First-principles data

Ba3Ga2O8Ti (space group P-3m1)
functional: r²SCAN shifted to the HSE06 gap
ordinary refractive index at 589 nm: 2.00
refractive index nc at 589 nm: 2.06

CsFeI3 (space group C2/c)
functional: r²SCAN+U+rVV10 shifted to the HSE06 gap
index of refraction at 589 nm along a principal axis tilted 35° from a: 2.07
refractive index nb at 589 nm: 2.07
refractive index at 589 nm at 34° to the c axis: 2.13

C10H18Cl4CoN2O2 (space group P-1)
functional: r²SCAN+rVV10 shifted to the HSE06 gap
index of refraction at 589 nm along a principal axis tilted 15° from b: 1.57
index of refraction at 589 nm along a principal axis tilted 40° from a: 1.67
refractive index at 589 nm at 40° to the c axis: 1.70

KNa2In3Cl6 (space group C2/m)
functional: r²SCAN+rVV10 shifted to the HSE06 gap
index of refraction at 589 nm along a principal axis tilted 34° from a: 2.01
refractive index nb at 589 nm: 2.04
refractive index at 589 nm at 50° to the c axis: 2.04

AcPrS3 (space group Pnma)
functional: r²SCAN+rVV10 shifted to the HSE06 gap
real part of the refractive index for E ∥ a at 589 nm: 2.67
refractive index nb at 589 nm: 2.69
refractive index nc at 589 nm: 2.71

h-thulium manganite
functional: r²SCAN+U shifted to the HSE06 gap
ordinary refractive index at 589 nm: 2.15
refractive index nc at 589 nm: 2.21

C16H10N4O5 (space group C2/c)
functional: r²SCAN+rVV10 shifted to the HSE06 gap
index of refraction at 589 nm along a principal axis tilted 28° from a: 1.68
refractive index nb at 589 nm: 2.06
refractive index at 589 nm at 46° to the c axis: 2.25

Cl5MgRbZn (space group C2/c)
functional: r²SCAN+rVV10 shifted to the HSE06 gap
index of refraction at 589 nm along a principal axis tilted 11° from a: 1.69
refractive index nb at 589 nm: 1.70
refractive index at 589 nm at 33° to the c axis: 1.71

Ca2MgCr2O8·2H2O (space group P-1)
functional: r²SCAN+U shifted to the HSE06 gap
index of refraction at 589 nm along a principal axis tilted 8° from a: 1.91
refractive index at 589 nm at 51° to the c axis: 1.95
index of refraction at 589 nm along a principal axis tilted 36° from b: 2.03

Cl8Pb2TlY (space group P2/m)
functional: r²SCAN shifted to the HSE06 gap + SOC
refractive index at 589 nm at 20° to the c axis: 1.98
index of refraction at 589 nm along a principal axis tilted 20° from a: 2.01
refractive index nb at 589 nm: 2.05

K2O7P2Sn (space group P21/c)
functional: r²SCAN shifted to the HSE06 gap
refractive index nb at 589 nm: 1.67
refractive index (589 nm, nearly ⊥ ab plane): 1.69
index of refraction at 589 nm along a principal axis tilted 5° from a: 1.70

GeIn2MnO6 (space group R3)
functional: r²SCAN+U shifted to the HSE06 gap
ordinary refractive index at 589 nm: 2.07
refractive index nc at 589 nm: 2.02

DyLi3Pm2S6 (space group C2/m)
functional: r²SCAN shifted to the HSE06 gap
n(589 nm, E ⊥ ab): 2.39
real part of the refractive index for E ∥ a at 589 nm: 2.51
refractive index nb at 589 nm: 2.51

AcFTe (space group P-6m2)
functional: r²SCAN+rVV10 shifted to the HSE06 gap
ordinary refractive index at 589 nm: 2.58
refractive index nc at 589 nm: 2.78

Ba3N8PuRe2 (space group P-3m1)
functional: r²SCAN shifted to the HSE06 gap
ordinary refractive index at 589 nm: 2.92
refractive index nc at 589 nm: 2.97

C11H8BrN3O (space group P-1)
functional: r²SCAN+rVV10 shifted to the HSE06 gap
index of refraction at 589 nm along a principal axis tilted 21° from a: 1.56
refractive index at 589 nm at 35° to the c axis: 2.05
index of refraction at 589 nm along a principal axis tilted 41° from b: 2.17